DFT results

When tetragonal In2NAs (P-4m2, No. 115) (with the lattice vectors of In2NP) is calculated with r²SCAN (remark: doubtful), the density of states within about 0.2 eV of the Fermi level is 0.090 states/eV per atom.
We ran GGA-PBEsol on tetragonal MnAg2GeSe4 (I-42m, No. 121) (with the lattice vectors of Ag2MnGeTe4) (remark: doubtful) and found that its density of states within about 0.2 eV of the Fermi level is 0.056 states/eV per atom and its spin polarisation near the Fermi level is 65.29 %.
When cubic niobium(IV) carbide (external pressure of 10 GPa) is calculated with WC, the density of states within about 0.2 eV of the Fermi level is 0.352 states/eV per atom, the mean Fermi velocity is 8.356 10⁵ m/s and the enthalpy relative to the zinc blende structure is -814.4 meV/atom.
We ran rev-vdW-DF2 on tetragonal ReWO6 (P4/mmm, No. 123) (+2.4% shear deformation between [001] and [100]) and found that its density of states within about 0.2 eV of the Fermi level is 0.163 states/eV per atom, its energy relative to the unstrained cell is 1.674 meV/atom and its shear stress is 1.658 GPa.
When IrCuAl (F-43m) is calculated with GGA-PBE, the density of states within about 0.2 eV of the Fermi level is 0.466 states/eV per atom, the mean Fermi velocity is 4.828 10⁵ m/s, the Drude plasma energy (mean over directions) is 4.553 eV and the resistivity times mean free path, ρλ (mean over directions) is 14.02 10⁻¹⁶ Ω m².
When tetragonal IrRu (P4/mmm, No. 123) (+1.5% shear deformation between [001] and [110]) is calculated with r²SCAN, the density of states within about 0.2 eV of the Fermi level is 0.842 states/eV per atom and the mean Fermi velocity is 7.240 10⁵ m/s.
We ran GGA-PBEsol on delta′-dititanium nitride (I41/amd, No. 141) (external pressure of 5 GPa) and found that its density of states within about 0.2 eV of the Fermi level is 0.419 states/eV per atom.
We ran RPBE on trigonal ordered Si1.5Ge0.5C (P3m1, No. 156) and found that its density of states within about 0.2 eV of the Fermi level is 0.248 states/eV per atom.
When cubic RuReV2 (Fm-3m, No. 225) (with the lattice vectors of Ta2ReRu) is calculated with GGA-PBEsol, the density of states within about 0.2 eV of the Fermi level is 1.192 states/eV per atom, the mean Fermi velocity is 2.418 10⁵ m/s and the largest spin moment on one atom is 0.000 μB.
When tetragonal Pt2ThSi2 (P4/nmm, No. 129) is calculated with r²SCAN, the density of states within about 0.2 eV of the Fermi level is 0.302 states/eV per atom.
When cubic CoFe7 (Im-3m, No. 229) (-2.4% (001) biaxial strain) is calculated with GGA-PBEsol, the density of states within about 0.2 eV of the Fermi level is 0.886 states/eV per atom, the spin polarisation near the Fermi level is 28.95 %, the largest spin moment on one atom is 2.310 μB and the mean in-plane stress, positive in tension is -7.361 GPa.
When tetragonal NbTiPb2O6 (P4/mmm, No. 123) is calculated with GGA-PBEsol, the density of states within about 0.2 eV of the Fermi level is 0.273 states/eV per atom.